First-principles data

Compound	Space group	Case	Method	Remark	Result
tetragonal ZrO2	-	-	PBE	doubtful	hole mass (harmonic mean over directions) 1.528 m_e
monoclinic Sn4Se5S3	Cm, no. 8	-	mBJ	doubtful	hole mass (harmonic mean over directions) 0.877 m_e
3R-MoSSe	-	-	PBE+D3(BJ)	-	hole mass (harmonic mean over directions) 0.764 m_e
trigonal Hf2PbSrSi6O18	P312, no. 149	-	LDA	-	hole mass (harmonic mean over directions) 2.574 m_e
orthorhombic ZnHgCd2S4	Amm2, no. 38	-	PBEsol	-	hole mass (harmonic mean over directions) 0.220 m_e; shear modulus (Hill average) 19.64 GPa; Young's modulus (Hill average) 53.47 GPa; highest zone-centre vibration of the computed cell 307.9 cm⁻¹; energy of mixing from Cd3ZnS4 and Hg3ZnS4 in the Amm2 structure 1.844 meV/atom; Poisson's ratio (Hill average) 0.361
orthorhombic MgSnO2	Aem2, no. 39	2D form, thickness 1 layer	LDA	-	hole mass (harmonic mean over directions) 1.503 m_e
Ca2WMoO8	I-4	-	r2SCAN	-	hole mass (harmonic mean over directions) 2.232 m_e
rhombohedral ZnMgSe2	R3m, no. 160	-	LDA	-	hole mass (harmonic mean over directions) 0.267 m_e